crystal	space group	method	bulk modulus B [GPa]
InHg2AgTe4	No. 121	GGA-PBEsol	43
ZrHfH4	No. 123	r²SCAN	148
Al5BiAs2Se3	Pmm2	SevenNet-l3i5 (machine-learned potential)	37
Sn2CoAuPd	No. 156	PET-OMat-S (machine-learned potential)	109
V2ZrS2Se4	No. 5	r²SCAN+rVV10	39
HfAg2Br6	No. 162	rVV10	20
MnNbTe4	No. 10	rVV10	30
Al4TiO8	C2/m	GGA-PBEsol	176
Ca2CoPt3	C2/m	PET-OMat-S (machine-learned potential)	114
Zn2PdCoN	No. 123	GGA-PBEsol	164
L12 Cu3Al	Pm-3m	PET-OMAD-S (machine-learned potential)	137
Ga2Zn2CaBa	No. 164	PET-OMat-S (machine-learned potential)	37
Bi2Zn2SrBa3Sb2	No. 6	GGA-PBEsol	33
Al2Ni3Ca	No. 191	GGA-PBEsol	116
CdAlLa2	No. 123	PET-OMat-S (machine-learned potential)	46
TiRuNi2	P4/mmm	MACE-MPA-0 (machine-learned potential)	191